Simulation summary

SrSi2 (R-3m), neutral Sr vacancy, 24-atom cell by r2SCAN meta-GGA => mean radial displacement of the defect's first coordination shell (positive outward) -0.022 Å, largest displacement of a host atom 0.119 Å
cuprous telluride (No. 12), neutral Te antisite on the Cu site (11-fold site), supercell of 24 atoms by r2SCAN+D3(BJ) => mean radial displacement of the defect's first coordination shell (positive outward) 0.195 Å, largest displacement of a host atom 0.972 Å
Zr3C2 (zirconium carbide) (No. 166), neutral Zr vacancy (6-fold site), supercell of 35 atoms by r2SCAN meta-GGA => mean radial displacement of the defect's first coordination shell (positive outward) 0.156 Å, largest displacement of a host atom 0.157 Å
HfMoAs (hafnium molybdenum arsenide) (No. 157), neutral Mo vacancy, supercell of 27 atoms by r2SCAN meta-GGA => mean radial displacement of the defect's first coordination shell (positive outward) -0.115 Å, largest displacement of a host atom 0.207 Å
MgTi2Sn intermetallic (No. 123), neutral Mg vacancy, supercell of 32 atoms by r2SCAN meta-GGA => mean radial displacement of the defect's first coordination shell (positive outward) -0.052 Å, largest displacement of a host atom 0.073 Å
W2MoSiC4 (No. 156), neutral C vacancy (next to 1 Mo and 3 Si), supercell of 32 atoms by r2SCAN meta-GGA => mean radial displacement of the defect's first coordination shell (positive outward) -0.129 Å, largest displacement of a host atom 0.329 Å
In4GaBAs6 (No. 1), neutral Ga antisite on the In site (site 1 of 4), supercell of 36 atoms by r2SCAN meta-GGA => mean radial displacement of the defect's first coordination shell (positive outward) -0.139 Å, largest displacement of a host atom 0.151 Å
Ga2AlN3 (gallium aluminum nitride) (No. 6), neutral Ga vacancy (site 4 of 4), supercell of 48 atoms by HSE06 hybrid DFT => mean radial displacement of the defect's first coordination shell (positive outward) 0.171 Å, largest displacement of a host atom 0.178 Å
MoTlOI4 (P1), neutral I vacancy (site 2 of 2), 28-atom cell by r2SCAN+rVV10 (remark: not the ground state) => mean radial displacement of the defect's first coordination shell (positive outward) 0.319 Å, largest displacement of a host atom 0.372 Å
Mn2TiCrTe6 (manganese titanium chromium telluride) (No. 146), neutral Te vacancy (site 2 of 2), supercell of 30 atoms by r2SCAN meta-GGA => mean radial displacement of the defect's first coordination shell (positive outward) 0.236 Å, largest displacement of a host atom 0.355 Å
Ca3Pd4Bi2 intermetallic (No. 12), neutral Pd vacancy (9-fold site), supercell of 36 atoms by r2SCAN meta-GGA => mean radial displacement of the defect's first coordination shell (positive outward) 0.054 Å, largest displacement of a host atom 0.988 Å
Zn8S4Se3Te (Pmm2), neutral Se vacancy (site 1 of 2), 32-atom cell by HSE06 hybrid DFT => mean radial displacement of the defect's first coordination shell (positive outward) -0.183 Å, largest displacement of a host atom 0.706 Å